First-principles data

According to RPBE + harmonic transition-state theory on rescaled r2SCAN geometries and vibrations, P(i) diffusion in hexagonal WC (tungsten monocarbide) (space group #187) (P on the C site with that C atom displaced, fastest direction, in the (001) plane, 1 bar P2, dilute limit, no compound formation) (remark: not checked against measurements; the small cell strains the interstitial, raising its energy; the small cell strains the saddle, raising its energy; the barrier within one plane is at rougher settings; one saddle of the network is mostly a move of host atoms, with an assumed prefactor; one hop wasn't confirmed by a DFT saddle, so a barrier may be higher) has a log₁₀[Φ/(atoms m⁻¹ s⁻¹)] at 100 °C of -81.3, a log₁₀[Φ/(atoms m⁻¹ s⁻¹)] at 400 °C of -37.4 and a log₁₀[Φ/(atoms m⁻¹ s⁻¹)] at 800 °C of -17.0. According to RPBE + harmonic transition-state theory on rescaled r2SCAN geometries and vibrations, Ar(i) diffusion in cubic Mo3Al (space group #223) (in a 1 bar argon atmosphere, treated as a dilute solid solution with no compound phases) (remark: not checked against measurements) has a log₁₀[Φ/(atoms m⁻¹ s⁻¹)] at 100 °C of -160.8, a log₁₀[Φ/(atoms m⁻¹ s⁻¹)] at 400 °C of -82.5 and a log₁₀[Φ/(atoms m⁻¹ s⁻¹)] at 800 °C of -46.2. At the r2SCAN + harmonic transition-state theory level, Cl(i) diffusion in hexagonal Ti (titanium) (space group #194) (along the fastest axis, which lies in the (001) plane, Cl2 pressure of 1 bar, dilute-solution approximation, ignoring compound phases) (remark: not checked against measurements; beyond the dilute limit, so only a formal value) shows a log₁₀[Φ/(atoms m⁻¹ s⁻¹)] at 100 °C of 9.2, a log₁₀[Φ/(atoms m⁻¹ s⁻¹)] at 400 °C of 12.9 and a log₁₀[Φ/(atoms m⁻¹ s⁻¹)] at 800 °C of 14.6. According to RPBE + harmonic transition-state theory on rescaled r2SCAN geometries and vibrations, F(i) diffusion in trigonal Nb2N (niobium subnitride) (space group #162) (along the fastest axis, which lies in the (001) plane, F2 pressure of 1 bar, dilute-solution approximation, ignoring compound phases) (remark: not checked against measurements; one hop wasn't confirmed by a DFT saddle, so a barrier may be higher) has a log₁₀[Φ/(atoms m⁻¹ s⁻¹)] at 100 °C of 10.4, a log₁₀[Φ/(atoms m⁻¹ s⁻¹)] at 400 °C of 13.5 and a log₁₀[Φ/(atoms m⁻¹ s⁻¹)] at 800 °C of 15.1. According to RPBE + harmonic transition-state theory on rescaled r2SCAN geometries and vibrations, P(i) diffusion in orthorhombic ZrSi2 (zirconium disilicide) (space group #63) (P on the Si site with that atom kicked out in the ground state, along the fastest diffusion direction, [100], PH3 and H2 at 1 bar each, assuming a dilute solution and no compound formation) (remark: not checked against measurements; one saddle of the network is mostly a move of host atoms, with an assumed prefactor; a lower path may have been missed) has a log₁₀[Φ/(atoms m⁻¹ s⁻¹)] at 100 °C of -29.7, a log₁₀[Φ/(atoms m⁻¹ s⁻¹)] at 400 °C of -6.3 and a log₁₀[Φ/(atoms m⁻¹ s⁻¹)] at 800 °C of 4.8. At the r2SCAN + harmonic transition-state theory level, P migration by the interstitial mechanism in TiC (space group Fm-3m) (at rest P takes a site of C and pushes that atom out, under 1 bar of P2, as if the solution stayed dilute and no compound formed) (remark: not checked against measurements; the lowest interstitial has a host atom off its site, which may take a high barrier to reach; in the undisturbed crystal it would dissolve less, bind to vacancies more strongly and perhaps move faster; a lower path may have been missed; reaching this path from the most stable site may cost more) shows a log₁₀[Φ/(atoms m⁻¹ s⁻¹)] at 100 °C of -72.7, a log₁₀[Φ/(atoms m⁻¹ s⁻¹)] at 400 °C of -32.4 and a log₁₀[Φ/(atoms m⁻¹ s⁻¹)] at 800 °C of -13.7. At the RPBE + harmonic transition-state theory on rescaled r2SCAN geometries and vibrations level, B(i) diffusion in tetragonal Ru2Al3 (space group #139) (fastest diffusion direction, in the (001) plane, p(B2H6) = p(H2) = 1 bar, assuming a dilute solution and no compound formation) (remark: not checked against measurements; beyond the dilute limit, so only a formal value) shows a log₁₀[Φ/(atoms m⁻¹ s⁻¹)] at 400 °C of 8.1 and a log₁₀[Φ/(atoms m⁻¹ s⁻¹)] at 800 °C of 15.4. According to r2SCAN + harmonic transition-state theory, Br(i) diffusion in cubic Al (aluminium) (space group #225) (in 1 bar HBr + 1 bar H2, dilute limit assumed, compound phases excluded) (remark: not checked against measurements; the small cell strains the interstitial, raising its energy; the small cell strains the saddle, raising its energy; the barrier differs much at the rougher settings that chose the path) has a log₁₀[Φ/(atoms m⁻¹ s⁻¹)] at 100 °C of -61.0, a log₁₀[Φ/(atoms m⁻¹ s⁻¹)] at 400 °C of -26.0 and a log₁₀[Φ/(atoms m⁻¹ s⁻¹)] at 800 °C of -9.6. At the PBEsol + harmonic transition-state theory on rescaled r2SCAN geometries and vibrations level, Cl(i) diffusion in cubic HfC (hafnium(IV) carbide) (space group #225) (ground state Cl on a C site with the C atom pushed out, 1 bar Cl2, dilute limit, no compound formation) (remark: not checked against measurements; a lower path may have been missed) shows a log₁₀[Φ/(atoms m⁻¹ s⁻¹)] at 100 °C of -110.0, a log₁₀[Φ/(atoms m⁻¹ s⁻¹)] at 400 °C of -53.2 and a log₁₀[Φ/(atoms m⁻¹ s⁻¹)] at 800 °C of -26.8. According to PBEsol + harmonic transition-state theory on rescaled r2SCAN geometries and vibrations, Br(i) diffusion in tetragonal TiAl (titanium monoaluminide) (space group #123) (fastest direction: [001], at 1 bar HBr and 1 bar H2, dilute limit, compound formation neglected) (remark: not checked against measurements; run without spin, though r2SCAN would give the crystal moments) has a log₁₀[Φ/(atoms m⁻¹ s⁻¹)] at 100 °C of -57.5, a log₁₀[Φ/(atoms m⁻¹ s⁻¹)] at 400 °C of -24.1 and a log₁₀[Φ/(atoms m⁻¹ s⁻¹)] at 800 °C of -8.5. At the PBEsol + harmonic transition-state theory on rescaled r2SCAN geometries and vibrations level, N(i) diffusion in hexagonal Ti2AlC (space group #194) (along the fastest axis, which lies in the (001) plane, N2 pressure of 1 bar, dilute-solution approximation, ignoring compound phases) (remark: not checked against measurements; reaching this path from the most stable site may cost more; beyond the dilute limit, so only a formal value) shows a log₁₀[Φ/(atoms m⁻¹ s⁻¹)] at 100 °C of 20.0, a log₁₀[Φ/(atoms m⁻¹ s⁻¹)] at 400 °C of 19.2 and a log₁₀[Φ/(atoms m⁻¹ s⁻¹)] at 800 °C of 18.9.